First-principles data

Compound	Space group	System	Method	Calculated band gap E_g [eV]
BeSnPSb	Cc	-	HSE	0.65
Sr₆ZnBi₂(101̄0)	P6̄2m, No. 189	film thickness 22.9 Å	BEEF-vdW	0.00